| Crystal | Symmetry | Case | Method | Remark | Result | experiment |
|---|---|---|---|---|---|---|
| eta-AuSn4 | Ccce | started as Ccce | DFT (LDA) | - | near-Fermi-level density of states (DOS, window half-width ≈ 0.2 eV) 0.450 states/eV per atom | - |
| rutile NiF2 | P42/mnm | - | DFT-r2SCAN | doubtful | calculated energy gap 2.99 eV | band gap = 9.0 eV |
| TiSiGe | No. 38 | +0.75% biaxial strain parallel to (010) | DFT-r2SCAN | - | near-Fermi-level density of states (DOS, window half-width ≈ 0.2 eV) 0.251 states/eV per atom; E(ε) − E(0) 1.288 meV/atom; mean in-plane normal stress in the tension-positive convention 1.854 GPa | - |
| La2Pd6In | No. 164 | - | DFT-r2SCAN | - | cell volume per atom 20.1 Å^3/atom | - |
| Hf2Zr2S5Se3 | No. 6 | - | HSE06+D3 | - | calculated energy gap 1.17 eV | - |
| NbSe3 | No. 11 | - | r2SCAN+D3(BJ) | - | cell volume per atom 21.2 Å^3/atom | - |
| ZrCrSe4 | No. 10 | - | OFR2 | - | near-Fermi-level density of states (DOS, window half-width ≈ 0.2 eV) 0.442 states/eV per atom; spin polarisation of the electronic states near the Fermi level 53.57 %; largest single-site spin moment (m_max) 2.733 μB | - |
| Au3BiSe4 | I-42m | - | MVS | - | near-Fermi-level density of states (DOS, window half-width ≈ 0.2 eV) 0.623 states/eV per atom | - |